Computed values

crystal; space group; case; theory; remark; result
monoclinic gallium(III) oxide; -; Cl–Be complex (Cl_{O}–Be_{Ga}), charge +1, spin 1/2, on the Ga site with 4 O at a mean 1.84 Å and the O site with 3 Ga at a mean 1.91 Å, about C1 symmetry, nucleus: O with 3 Ga at 1.88 to 2.03 Å, 2.31 Å from the atom with the most spin; DD-PBE0 on HSE06 geometries; -; "isotropic ¹⁷O hyperfine coupling a -68.3 MHz; axial ¹⁷O hyperfine coupling b (A∥ = a + 2b) -53.1 MHz; quadrupole coupling eQVzz/h of ¹⁷O -1.06 MHz; net spin on the atom (in its Voronoi cell) 0.317 electrons"
bare Ni(111); -; ordered monolayer of the carboxylic acid C13H10O2 (R-COOH → RCOO* + ½ H2, R = biphenyl-4-yl), 3.85 molecules per nm², 2 per cell; r²SCAN+rVV10 on rev-vdW-DF2 geometries; "not checked against measurements; uncertain by about 0.2 μB"; change in the ferromagnetic slab's spin moment on coating 0.1 μB per molecule
reaction Mo((CH₃)₃CN)2(N(CH₃)₂)2* → Mo((CH₃)₃CN)2(N(CH₃)₂)* + N(CH₃)₂* on Mo(321) precovered with 7.8 H per nm²; -; 1.67 nm² surface supercell; RPBE//rev-vdW-DF2; "the barrier may be far too high, as the path may not begin at the reactant's lowest pose; the saddle has no imaginary mode on a rigid slab"; "energy of the transition state relative to the gas-phase reactant 0.95 eV; energy of the transition state less that on the clean surface, both relative to the gas 1.13 eV"
transition state of the gas-phase abstraction Ir(Me-amd)(CO)2 + NH2 → Ir(CH3NC(CH2)NCH3)(CO)2 + NH3; -; "doublet path; Me-amd: N,N'-dimethylacetamidinate"; ωB97X-D3(BJ); -; "C-H distance (breaking bond) 1.30 Å; C-H Mayer bond order (breaking bond) 0.57; N-H distance (forming bond) 1.30 Å; N-H Mayer bond order (forming bond) 0.49"
niobium monocarbide (NbC); Fm-3m; Ni diffusion via vacancies, C-site substitutional–vacancy pair, vacancy also on the C site; r²SCAN; "not checked against measurements; activation energies built on it missed their lab check"; "migration barrier (in all three dimensions) 2.53 eV; top of the highest hop in which the guest moves (above the lowest guest-vacancy pair) 1.71 eV"
the reaction RuCp2* → Ru(cyclo[CCHCHCHCH])(Cp)* + H* on Al/Ru-terminated RuAl(110); -; -; harmonic transition-state theory on rev-vdW-DF2; "this method missed its lab check on barriers; an adsorbate's ring lies on the surface, and has nearly left its metal"; log10 of the backward rate constant in s⁻¹ (300 °C, per site at unit coverages) -6.5
Ti-O bond breaking by HCl(aq) in TiO₂ modeled as a Ti(OH)F₂-OTi(OH)₃ cluster; -; reactants plus 3 explicit H2O, preformed etchant complex conc. 1 M, incoming group attaches to the metal first; r²SCAN-D4/SMD//B3LYP-D4; "this method missed its lab check; includes the metal's uptake of water; the metal may hold too few waters; forms with a further bridge, which can be much lower, were left out"; "Gibbs energy of the reactant complex relative to the separated reactants (25 °C) -38.9 kJ/mol; Gibbs energy of the intermediate relative to the separated reactants (with the bond whole and a new group other than water on the metal, 25 °C) -12.3 kJ/mol; Gibbs energy of the second transition state relative to the separated reactants (Ti-O breaks, 25 °C) 1.9 kJ/mol; Gibbs energy of the product complex relative to the separated reactants (25 °C) -16.9 kJ/mol"
β-silicon nitride; -; Si–Al complex (Si_{N}–Al_{Si}), ground-state configuration in each charge state; DD-r²SCAN; "the pair may not be bound; not checked against measurements"; "lowest principal value of the elastic dipole (positive if it expands the crystal) (charge -2, Fermi level at the valence band top) 11.2 eV; middle principal value of the elastic dipole (positive if it expands the crystal) (charge -2, Fermi level at the valence band top) 29.1 eV; highest principal value of the elastic dipole (positive if it expands the crystal) (charge -2, Fermi level at the valence band top) 36.0 eV"
amorphous indium zinc oxide with an atomic In:Zn ratio of 5:1; -; In atom (bonded to 5 O at 2.06 to 2.29 Å), quenched structure 4, no defects; LAK on r²SCAN geometries; "such values missed their lab check, which had only other elements; a learned potential made the glass"; quadrupole coupling C_Q of ¹¹⁵In -202 MHz
Pt(111) without adsorbates; -; one impact of a neutral 4 eV Xe atom, 45° off-normal incidence, aimed along a line 1.61 Å from one top-layer Pt atom and 0.84 Å from another, substrate temperature 0 K, at the instant of maximum force on the projectile; PBEsol on r²SCAN geometries; "not checked against measurements; one trajectory, not a mean"; potential energy (relative to the slab at rest and the projectile far away) 1.02 eV
PtSSe (Se-Pt-S from the bottom) on HfS₂ bilayer sliding from AbC AcB to AbC BaC stacking; -; sites labeled bottom to top, uppercase for anions and lowercase for cations, strained to the same lattice parameter; LDA; not checked against measurements; "lattice constant 3.580 Å; change in the electrostatic potential step (vacuum above minus below) -137.2 mV; switchable 2D polarization (half the magnitude of the change in the vertical dipole per area) 0.607 pC/m; sliding barrier (out of AbC AcB stacking) 28.28 meV per unit cell; sliding barrier per area (out of AbC AcB stacking) 2.547 meV/Å²; sliding barrier (out of AbC BaC stacking) 3.29 meV per unit cell"
amorphous In-Zn oxide (In:Zn = 1:5); -; "In atom (bonded to 5 O; 2.20 Å from the defect) at an O vacancy (charge +2; the missing O was bonded to 2 In and 2 Zn; nearest metals In at 2.2 Å, Zn at 2.2 Å, In at 2.4 Å, Zn at 2.5 Å and Zn at 3.2 Å)"; r²SCAN; "not checked against measurements; a learned potential made the glass; the structure isn't a minimum in HSE06; without the cell's charged background, about 0.2 eV higher per unit of positive charge; with the core hole its sign may differ"; "initial-state In 1s binding-energy shift (relative to its element's mean in the defect-free film) 0.01 eV; initial-state In 1s binding-energy shift (relative to the same atom without the defect) 0.01 eV"
reaction Ni(CH2CHCH2)(Cp)* → Ni(Cp)* + CH2CHCH2* on Si-terminated NiSi2(111) precovered with 15.6 Ni per nm²; -; 1.15 nm² surface supercell; harmonic transition-state theory on RPBE//rev-vdW-DF2; DFT didn't follow the whole path; "log10 of the forward rate constant in s⁻¹ (200 °C) 8.1; log10 of the forward rate constant in s⁻¹ (300 °C) 9.1; log10 of the forward rate constant in s⁻¹ (400 °C) 9.7; log10 of the backward rate constant in s⁻¹ (300 °C, per site at unit coverages) 1.7; log10 of the reaction probability per collision from the gas (300 °C) -5.9"
the reaction Co(CO)3(NO)* → Co(CO)2(NO)* + CO* on Al/Co-terminated CoAl(110) precovered with 14.3 Al per nm²; -; 0.91 nm² cell; r²SCAN+rVV10//rev-vdW-DF2; "the same calculation in rev-vdW-DF2 missed its lab check on clean surfaces' barriers; the surface itself rearranges; the layer rearranges into a lower form than its reference; an adsorbed state may be short-lived; only an estimate, as no saddle converged; the slab's lower magnetic state isn't used"; activation barrier from the adsorbed reactant 0.63 eV
H-decorated O vacancy near the interface of amorphous ZrO₂ on amorphous Al₂O₃; -; distance from interface 1 into the amorphous Al₂O₃: 0.9 Å; HSE; "one site in one model; includes a wider rearrangement of the stack; a lower structure may be missing; the passivant doesn't stay bonded at the defect; a nearby site is lower; a lower state of another sort isn't counted; its depth differs with its charge; not checked against measurements"; passivation reaction energy (negative if exothermic) exchanging atoms with H2 molecules (Fermi level at mid-gap of amorphous ZrO2) -0.19 eV
4H-SiC; P63mc; C on Si's site next to F on C's site, 4H polytype, charge 0, spin 1/2, on the hexagonal site of Si and the quasi-cubic site of C, about Cs symmetry, nucleus: C with 3 C at 1.57 Å, part of the defect and with the most spin; PBEsol on HSE06 geometries; -; "isotropic ¹³C hyperfine coupling a 65.6 MHz; axial ¹³C hyperfine coupling b (A∥ = a + 2b) 51.9 MHz; net spin on the atom (in its Voronoi cell) 0.482 electrons"